When substitutional P on the Ti site in rutile titania is calculated with r²SCAN with HSE06 band edges + a polaron self-interaction correction (remark: this method missed its lab check on levels), the ZPL position for hole capture by a center of charge 0 is 3.07 eV, the Franck-Condon shift dFC for capture of a hole by a center of charge 0 is 0.67 eV, the average vibrational quantum for hole capture by a center of charge 0 is 77 meV, the lower-bound estimate of the Huang–Rhys parameter S for hole trapping in charge state 0 is 8.6, the classical barrier for nonradiative hole capture in charge state 0 is 2.16 eV and the 300 K emission peak width (FWHM) for capture of a VBM hole by the 0 charge state is 0.56 eV.
We ran CCSD(T)//PBE0-D3(BJ) on the gas-phase reaction SiH3(nBu) → SiH2 + butane and found that its reaction enthalpy change, ΔH_rxn (298 K) is 219.1 kJ mol⁻¹.
We ran r²SCAN on HSE06 geometries on the O self-interstitial in wurtzite zinc(II) oxide in P63mc, no. 186 (charge +1, spin 1/2, about C1 symmetry, nucleus: O with 4 Zn at 1.92 to 1.99 Å, 2.82 Å from the atom with the most spin, mean of 2 alike) and found that its electric quadrupole interaction constant eQV_zz/h of O-17 is -0.76 MHz and its N↑ − N↓ in the atom's Voronoi cell is 0.033 electrons.
We ran HSE06 on r²SCAN geometries on an O atom (bonded to 1 In and 3 Ga; to 1 In and 2 Ga without the defect; 3.71 Å from the defect) at an O vacancy holding one H (charge +1; as H on metal; the missing O was bonded to 3 Ga; nearest metals Ga at 1.7 Å, Ga at 2.0 Å, Ga at 2.2 Å, Ga at 3.5 Å and Ga at 3.5 Å) in amorphous indium gallium zinc oxide with an atomic ratio of In:Ga:Zn = 1:3:2 (remark: such values missed their lab check; a learned potential made the glass) and found that its C_Q(¹⁷O) is 2.85 MHz.
When oxygen vacancy with incorporated nitrogen near the interface between amorphous HfO2 and the amorphous In3GaZn2O8 beneath it (0.1 Å from interface 1 on the amorphous HfO2 side) is calculated with HISS (remark: one site in one model; a lower structure may be missing; includes a wider rearrangement of the stack; not checked against measurements), the passivation reaction energy referenced to N2 molecules, with the Fermi level at mid-gap of amorphous In3GaZn2O8 (negative = exothermic) is 2.20 eV and the energy change on passivation from NH3, evolving 3/2 H2, with the Fermi level at midgap of amorphous In3GaZn2O8 (exothermic < 0) is 3.43 eV.
When clean ZrN(100) with adsorbed HF (coverage 0.73 per nm², reacted: split into F (on Zr) and H (on Zr), 1 F-H bond opened) is calculated with RPBE (remark: the same calculation in r2SCAN+rVV10 missed its lab check; the program warned about an electronic state), the energy change on reactive adsorption of the gas-phase molecule (negative if exothermic) is -2.08 eV.
We ran optB88-vdW//r²SCAN+rVV10 on the reaction OH* + Hhfac → hfac* + H2O (Hhfac = hexafluoroacetylacetone (enol)) on a-HfO2 with an OH site density of 6.7 sites/nm² (slab cell with a surface area of 1.19 nm²) (remark: not checked against measurements; one patch of a glass that a learned potential made; other bonds change too) and found that its ΔE, separated reactants → adsorbed products is -2.11 eV, its reaction energy from the separated reactants to the separated products is -0.29 eV and its energy cost of desorbing the volatile by-product is 1.82 eV.
We ran rev-vdW-DF2 on the band of the O-H stretch of weakly hydrogen-bonded OH bonded to Sn (6 modes per cell) on hydroxylated rutile SnO2(110), with 4.7 terminal OH and 4.7 bridging OH per nm² (A_cell = 1.3 nm²) (remark: not checked against measurements) and found that its IR intensity per cell with the field normal to the surface is 59 km/mol.
When the antipolar Pbca polymorph of ZrO2 with germanium on 6.25% of the metal sites (each cation plane normal to the polar phase's b axis filled before the adjacent one is started) (Zr30Ge2O64 periodic cell, no epitaxial constraint, relaxed lattice) is calculated with r²SCAN (remark: not checked against measurements), the shortest edge length of the pseudo-cubic unit cell is 5.038 angstrom, the intermediate axis length of the pseudocubic unit cell is 5.078 angstrom and the longest pseudocubic lattice parameter is 5.242 angstrom.
We ran transition-state theory on HSE06-D3(BJ)//r²SCAN+rVV10 on the reaction O-Si(nPr)Cl2* + H2O → O-Si(nPr)Cl(OH)* + HCl (co-reactant's ligand exchange; following O-H* + Si(nPr)Cl3 → O-Si(nPr)Cl2* + HCl; the grafted Si is bonded to one O of the surface) on α-cristobalite SiO2(101) terminated by 4.9 non-geminal single silanol groups per nm² (lateral cell area of 1.63 nm²) (remark: r2SCAN+rVV10 missed its lab check on barriers) and found that its log10[k(300 °C)/s⁻¹], starting from the adsorbed state is 6.0 and its log10[k(400 °C)/s⁻¹], starting from the adsorbed state is 6.8.
We ran optB88-vdW//r²SCAN+rVV10 on the reaction O-H* + Ru(tmm)(CO)3 → O-Ru(CO)3(tmm·H)* (Ru(tmm)(CO)3 = tricarbonyl(trimethylenemethane)ruthenium) at a full inhibitor layer of (dimethylamino)trimethylsilane (bound by SiMe3(NMe2) + H* → SiC3H9* + C2H7N; 2.7 per nm²) on a-Al2O3 with an OH site density of 7.2 sites/nm² (slab cell with a surface area of 1.11 nm²) (remark: not checked against measurements; one patch of a glass that a learned potential made; the slab has a lower form) and found that its ETS relative to the separated reactants is 1.96 eV, its activation energy Ea referenced to the adsorbed state is 2.82 eV, its change in transition-state energy due to the inhibitor (inhibited − uninhibited, most favorable site on each) is 1.57 eV and its ΔE, separated reactants → adsorbed products is 1.08 eV.
When ClF3 adsorbed on bare MgO(100) (coverage 0.71 per nm², reacted: split into F2Cl (on Mg) and F (on Mg), 1 Cl-F bond opened) is calculated with ωB97M-V//r²SCAN+rVV10 (remark: not checked against measurements; other products may be lower), the energy change on reactive adsorption of the gas-phase molecule (negative if exothermic) is -1.32 eV.